Calculated properties

tetragonal ZrNbRu [No. 107] / r²SCAN / density ρ: 8.899 g/cc / avg. NN distance rNN: 2.774 Å / length of lattice vector a: 3.219 Å / c: 10.27 Å / ⟨dNN⟩ (Zr site, 14-fold coordination): 3.056 Å
Li2AuCuTe2 [P-6m2] / r²SCAN / density ρ: 6.548 g/cc / avg. NN distance rNN: 2.810 Å / length of lattice vector a: 4.511 Å / c: 7.621 Å / ⟨dNN⟩ (Li site, 12-fold coordination): 3.227 Å